DFT results

formula; symmetry; system; functional; result
Hf3MnN3; #123; compare: mixture; PBEsol; "volume in PBEsol 11.54 Å³ per atom; formation energy in PBEsol -1.608 eV per atom; largest moment on an atom in PBEsol 0.60 μB"
Ac4N2S3; #12; -; r²SCAN; "density 6.74 g/cm³; energy above competing phases 14 meV/atom"
WTi7; #229; -; r²SCAN; formation energy 0.1 eV per atom
TlAuS2; Cmcm; -; r2SCAN+rVV10; formation energy -0.1 eV per atom